First-principles data

We ran PBEsol on the band of the rock of NH2 bonded to Si (mixed with the Si-N stretch of NH2 bonded to Si; the higher in wavenumber of 2 such; 4 modes per cell) at the reacting site after the step N-H* + MoF6 → N-MoF5* + HF on β-Si3N4(0001) with 6.0 NH2 and 6.0 NH per nm² (1.5 nm² cell) (remark: not checked against measurements; other bonds also changed, which the equation doesn't show; the product may have lower forms) and found that its infrared intensity (per cell, field normal to the surface) is 16 km/mol.